First-principles data

La<sub>4</sub>Ni<sub>3</sub>PdO<sub>10</sub> (space group P-1); GGA-PBEsol; density of electronic states g(E) within roughly 0.4 eV on either side of the Fermi level: 0.232 states/eV per atom; DOS spin polarization near E<sub>F</sub>: -37.24 %; maximum site-projected spin moment: 1.113 μB
FeCo4Ni8 (space group C2/m); BEEF-vdW; density of electronic states g(E) within roughly 0.4 eV on either side of the Fermi level: 1.101 states/eV per atom; DOS spin polarization near E<sub>F</sub>: -67.82 %; maximum site-projected spin moment: 2.654 μB